Formula, Symmetry, Method, Remark, "Energy of mixing ΔE_mix (reference states: Cs2KInBr4 and Cs2KInCl4, both in space group P2/m) [meV/atom]"
Cs2KInBr2Cl2, P2/m, revTPSS, doubtful: it includes the strain energy of another functional's geometry, 9.702